When FeRe2CSn (P4/mmm, tetragonal) is calculated with PBE (remark: not the ground state), the ΔEf is 0.33 eV atom⁻¹.
We ran PBEsol on iron(III) niobate (F222, orthorhombic) (remark: doubtful: it includes the strain energy of another functional's geometry) and found that its ΔEf is -2.16 eV atom⁻¹.
When LuScSi2O7 (C2, monoclinic) is calculated with LAK (remark: doubtful: it includes the strain energy of another functional's geometry), the ΔEf is -3.52 eV atom⁻¹.
We ran r²SCAN on AgLiSe (P4/mmm) (remark: doubtful: it includes the strain energy of another functional's geometry) and found that its ΔEf is -0.53 eV atom⁻¹.